Computed values

[LDA] Ca5As4P4 (C2/m, no. 12): directionally averaged hole effective mass (harmonic mean) = 0.547 m_e, arithmetic mean of the Voigt and Reuss shear moduli = 39.32 GPa, E_VRH = 95.39 GPa, νH = 0.213, longitudinal acoustic velocity (polycrystalline average) = 5.526 km/s
[TM] SnZrS4 (C2/c, no. 15): directionally averaged hole effective mass (harmonic mean) = 1.030 m_e
[r2SCAN] ordered Cd0.6Zn0.4Te (I-4m2, no. 119): directionally averaged hole effective mass (harmonic mean) = 0.220 m_e
[rVV10] ReMoTaSe6 (Cm, no. 8): directionally averaged hole effective mass (harmonic mean) = 1.220 m_e, arithmetic mean of the Voigt and Reuss shear moduli = 29.73 GPa, E_VRH = 74.23 GPa, νH = 0.248
[r2SCAN] cotunnite-type CaH2 (Pnma): directionally averaged hole effective mass (harmonic mean) = 1.578 m_e
[TASK] HfZr3S8 (R-3m): directionally averaged hole effective mass (harmonic mean) = 0.930 m_e
[MS1] Tl2O2ClBr (Pmm2): directionally averaged hole effective mass (harmonic mean) = 1.948 m_e
[r2SCAN+rVV10] BiCoTlCl6 (P312, no. 149) (remark: doubtful): directionally averaged hole effective mass (harmonic mean) = 3.541 m_e
[r2SCAN] InAl5P2BiAs3 (P1, no. 1) (remark: doubtful): directionally averaged hole effective mass (harmonic mean) = 0.244 m_e
[PBEsol] RuTiO3 (P21/m, no. 11) (remark: doubtful): directionally averaged hole effective mass (harmonic mean) = 3.292 m_e
[LDA] spinel Sc2MgSe4: directionally averaged hole effective mass (harmonic mean) = 0.398 m_e
[GLLB-SC] SnHf2S6 (P-31m, no. 162): directionally averaged hole effective mass (harmonic mean) = 0.981 m_e
[r2SCAN] Al2CaB2O7 (R-3c, no. 167) (remark: doubtful): directionally averaged hole effective mass (harmonic mean) = 4.400 m_e
[HISS] Zr3GeO8 (P-43m, no. 215) (remark: doubtful): directionally averaged hole effective mass (harmonic mean) = 2.825 m_e
[HSE06] MgSrLiSiN3 (C2/m, no. 12): directionally averaged hole effective mass (harmonic mean) = 1.652 m_e
[PBEsol] Sr4Zn3F14 (P-62m) (remark: doubtful): directionally averaged hole effective mass (harmonic mean) = 5.201 m_e
[PBEsol] Pb2CsF5 (I4/mmm, no. 139): directionally averaged hole effective mass (harmonic mean) = 0.832 m_e, elastic stiffness c11 = 92.36 GPa, elastic stiffness c12 = 40.40 GPa, elastic stiffness c13 = 4.88 GPa, elastic stiffness c33 = 24.06 GPa
[r2SCAN] Cu2NbVO6 (R3) (remark: doubtful): directionally averaged hole effective mass (harmonic mean) = 3.586 m_e
[HISS] BiScO4 (P2/c, no. 13) (remark: doubtful): directionally averaged hole effective mass (harmonic mean) = 1.492 m_e
[r2SCAN] ordered AlP0.75As0.25 (P3m1, no. 156): directionally averaged hole effective mass (harmonic mean) = 0.395 m_e
[LDA] SrPb2Te3 (Immm): directionally averaged hole effective mass (harmonic mean) = 0.167 m_e
[PBEsol] Zr4Ca3SrO12 (Pm, no. 6) (remark: doubtful): directionally averaged hole effective mass (harmonic mean) = 0.951 m_e
[r2SCAN+D3(BJ)] Bi2Sb2STe5 (P2/m, no. 10), 2D form, 2 layers: directionally averaged hole effective mass (harmonic mean) = 0.522 m_e
[PBEsol] GaAlLa2Ca2S8 (Pm, no. 6): directionally averaged hole effective mass (harmonic mean) = 0.551 m_e
[WC] ZrCu3NaTeSeS2 (Cm, no. 8): directionally averaged hole effective mass (harmonic mean) = 0.662 m_e
[OFR2] Bi3Ag4SbO4S4 (I4mm, no. 107): directionally averaged hole effective mass (harmonic mean) = 0.479 m_e
[rVV10] BaSe2O5 (C2/c, no. 15), 2D form, 2 layers (remark: doubtful): directionally averaged hole effective mass (harmonic mean) = 3.648 m_e
[PBEsol] TiZrAg2Y2S8 (C2/m, no. 12) (remark: doubtful: the gap is so narrow that the bands may be inverted): directionally averaged hole effective mass (harmonic mean) = 0.327 m_e
[r2SCAN+D3(BJ)] HfS2 (R-3m, no. 166): directionally averaged hole effective mass (harmonic mean) = 0.809 m_e
[TASK] Bi4Ca4RbKCs2 (I4mm, no. 107): directionally averaged hole effective mass (harmonic mean) = 3.729 m_e
[LDA] NaAg2AsO4 (I-42m): directionally averaged hole effective mass (harmonic mean) = 2.835 m_e
[r2SCAN+D4] Ga2In3P3Sb2 (Cm, no. 8): directionally averaged hole effective mass (harmonic mean) = 0.093 m_e